| crystal | symmetry | case | theory | formation energy of a pair of neighbouring anti-site defects [eV] |
|---|---|---|---|---|
| orthorhombic Ag3PSe4 | Pmn21 | interchange of one P atom and one Se atom, charge: 0 | DFT (r2SCAN) | 2.83 |
| tetragonal tantalum germanide (Ta5Ge3) | I4/mcm | interchange of one Ge atom and one Ta atom, charge: 0 | DFT (r2SCAN) | 3.35 |
| orthorhombic strontium metatantalate | Pnma | interchange of one Sr atom and one Ta atom, charge: 0 | DFT (r2SCAN) | 5.49 |
| rhombohedral BiSb3Te6 | R-3m | interchange of one Bi atom and one Sb atom, charge: 0 | r2SCAN+rVV10 | -0.01 |
| orthorhombic tantalum manganese boride (TaMn2B4) | Immm | interchange of one Mn atom and one Ta atom, charge: 0 | DFT (r2SCAN) | 1.84 |
| orthorhombic barium neodymium oxide (BaNd2O4) | Pnma | interchange of one Ba atom and one Nd atom, charge: 0 | DFT (r2SCAN) | 1.47 |
| double perovskite WFeLaNaO6 | - | interchange of one La atom and one Na atom, charge: 0 | r2SCAN+U | 0.88 |
| hexagonal yttrium nickel boride (Y3Ni7B2) | P63/mmc | interchange of one B atom and one Ni atom, charge: 0 | DFT (r2SCAN) | 1.70 |